Computed values

gas-phase reaction [Sb(OH)3]2 → 2 Sb(OH)3
functional: a collision-limit estimate on ωB97M(2)//PBE0-D3(BJ)
remark: not checked against measurements; at the collision or kT/h limit
log₁₀ of the upper-bound high-pressure-limit rate coefficient in s⁻¹ at 200 °C: 13.0

gas-phase reaction Ag(dmae) → Ag + dmae, dmae: 2-dimethylaminoethoxo
functional: a collision-limit estimate on r2SCAN-D4//PBE0-D3(BJ)
remark: not checked against measurements
log₁₀ of the upper-bound high-pressure-limit rate coefficient in s⁻¹ at 200 °C: -3.4
log₁₀ of the upper-bound high-pressure-limit rate coefficient in s⁻¹ at 300 °C: 0.1
log₁₀ of the upper-bound high-pressure-limit rate coefficient in s⁻¹ at 400 °C: 2.6

gas-phase reaction SiCl3(acac) → SiCl3 + acac, acac: acetylacetonato
functional: a collision-limit estimate on PBE0-D3(BJ)
remark: not checked against measurements
log₁₀ of the upper-bound high-pressure-limit rate coefficient in s⁻¹ at 200 °C: -21.9
log₁₀ of the upper-bound high-pressure-limit rate coefficient in s⁻¹ at 300 °C: -14.4
log₁₀ of the upper-bound high-pressure-limit rate coefficient in s⁻¹ at 400 °C: -9.2

gas-phase reaction InMe2(iBu) → InMe2 + iBu
functional: a collision-limit estimate on CCSD(T)//PBE0-D3(BJ)
remark: not checked against measurements
log₁₀ of the upper-bound high-pressure-limit rate coefficient in s⁻¹ at 200 °C: -8.5
log₁₀ of the upper-bound high-pressure-limit rate coefficient in s⁻¹ at 300 °C: -3.5
log₁₀ of the upper-bound high-pressure-limit rate coefficient in s⁻¹ at 400 °C: 0.0

gas-phase reaction TiCl3Br → TiCl2Br + Cl
functional: a collision-limit estimate on PBE0-D3(BJ)
remark: not checked against measurements
log₁₀ of the upper-bound high-pressure-limit rate coefficient in s⁻¹ at 200 °C: -23.3
log₁₀ of the upper-bound high-pressure-limit rate coefficient in s⁻¹ at 300 °C: -16.3
log₁₀ of the upper-bound high-pressure-limit rate coefficient in s⁻¹ at 400 °C: -11.3

gas-phase reaction AsPhCl2 → AsCl2 + Ph
functional: a collision-limit estimate on ωB97M-V//PBE0-D3(BJ)
remark: not checked against measurements
log₁₀ of the upper-bound high-pressure-limit rate coefficient in s⁻¹ at 200 °C: -13.9
log₁₀ of the upper-bound high-pressure-limit rate coefficient in s⁻¹ at 300 °C: -8.1
log₁₀ of the upper-bound high-pressure-limit rate coefficient in s⁻¹ at 400 °C: -4.0

the gas-phase reaction GaHF2 → GaHF + F
functional: a collision-limit estimate on CCSD(T)//PBE0-D3(BJ)
remark: not checked against measurements
log₁₀ of the upper-bound high-pressure-limit rate coefficient in s⁻¹ at 200 °C: -41.9
log₁₀ of the upper-bound high-pressure-limit rate coefficient in s⁻¹ at 300 °C: -31.6
log₁₀ of the upper-bound high-pressure-limit rate coefficient in s⁻¹ at 400 °C: -24.3

gas-phase reaction SiMe3(Me-amd) → SiMe3 + Me-amd, Me-amd: N,N'-dimethylacetamidinato
functional: a collision-limit estimate on CCSD(T)//PBE0-D3(BJ)
remark: not checked against measurements; the program warned about an electronic state
log₁₀ of the upper-bound high-pressure-limit rate coefficient in s⁻¹ at 200 °C: -26.2
log₁₀ of the upper-bound high-pressure-limit rate coefficient in s⁻¹ at 300 °C: -18.1
log₁₀ of the upper-bound high-pressure-limit rate coefficient in s⁻¹ at 400 °C: -12.4

gas-phase reaction TiCl(NH2)3 → TiCl(NH2)2 + NH2
functional: a collision-limit estimate on CCSD(T)//PBE0-D3(BJ)
remark: not checked against measurements
log₁₀ of the upper-bound high-pressure-limit rate coefficient in s⁻¹ at 200 °C: -20.6
log₁₀ of the upper-bound high-pressure-limit rate coefficient in s⁻¹ at 300 °C: -13.8
log₁₀ of the upper-bound high-pressure-limit rate coefficient in s⁻¹ at 400 °C: -9.0

gas-phase reaction [GaMe2(NH2)]2 → 2 GaMe2(NH2)
functional: a collision-limit estimate on PBE0-D3(BJ)
remark: not checked against measurements
log₁₀ of the upper-bound high-pressure-limit rate coefficient in s⁻¹ at 200 °C: 0.3
log₁₀ of the upper-bound high-pressure-limit rate coefficient in s⁻¹ at 300 °C: 3.8
log₁₀ of the upper-bound high-pressure-limit rate coefficient in s⁻¹ at 400 °C: 6.3

gas-phase reaction SnCl3Br → SnCl3 + Br
functional: a collision-limit estimate on ωB97M-V//PBE0-D3(BJ)
remark: not checked against measurements
log₁₀ of the upper-bound high-pressure-limit rate coefficient in s⁻¹ at 200 °C: -14.7
log₁₀ of the upper-bound high-pressure-limit rate coefficient in s⁻¹ at 300 °C: -9.2
log₁₀ of the upper-bound high-pressure-limit rate coefficient in s⁻¹ at 400 °C: -5.3

the gas-phase reaction NH2Cl → NH2 + Cl
functional: a collision-limit estimate on ωB97M-V//PBE0-D3(BJ)
remark: not checked against measurements
log₁₀ of the upper-bound high-pressure-limit rate coefficient in s⁻¹ at 200 °C: -12.2
log₁₀ of the upper-bound high-pressure-limit rate coefficient in s⁻¹ at 300 °C: -7.2
log₁₀ of the upper-bound high-pressure-limit rate coefficient in s⁻¹ at 400 °C: -3.7

gas-phase reaction PH2(nPr) → PH2 + nPr
functional: a collision-limit estimate on CCSD(T)//PBE0-D3(BJ)
remark: not checked against measurements
log₁₀ of the upper-bound high-pressure-limit rate coefficient in s⁻¹ at 200 °C: -12.7
log₁₀ of the upper-bound high-pressure-limit rate coefficient in s⁻¹ at 300 °C: -7.1
log₁₀ of the upper-bound high-pressure-limit rate coefficient in s⁻¹ at 400 °C: -3.2

gas-phase reaction InF3(NMe3) → InF3 + NMe3
functional: a collision-limit estimate on CCSD(T)//PBE0-D3(BJ)
remark: not checked against measurements
log₁₀ of the upper-bound high-pressure-limit rate coefficient in s⁻¹ at 200 °C: -0.7
log₁₀ of the upper-bound high-pressure-limit rate coefficient in s⁻¹ at 300 °C: 2.6
log₁₀ of the upper-bound high-pressure-limit rate coefficient in s⁻¹ at 400 °C: 4.9

gas-phase reaction SeMeCl → SeMe + Cl
functional: a collision-limit estimate on CCSD(T)//PBE0-D3(BJ)
remark: not checked against measurements
log₁₀ of the upper-bound high-pressure-limit rate coefficient in s⁻¹ at 200 °C: -11.6
log₁₀ of the upper-bound high-pressure-limit rate coefficient in s⁻¹ at 300 °C: -6.8
log₁₀ of the upper-bound high-pressure-limit rate coefficient in s⁻¹ at 400 °C: -3.4

gas-phase reaction W(NH2)5 → W(NH2)4 + NH2
functional: a collision-limit estimate on ωB97M(2)//PBE0-D3(BJ)
remark: not checked against measurements; a ground state's spin is unsure
log₁₀ of the upper-bound high-pressure-limit rate coefficient in s⁻¹ at 200 °C: -19.2
log₁₀ of the upper-bound high-pressure-limit rate coefficient in s⁻¹ at 300 °C: -12.9
log₁₀ of the upper-bound high-pressure-limit rate coefficient in s⁻¹ at 400 °C: -8.4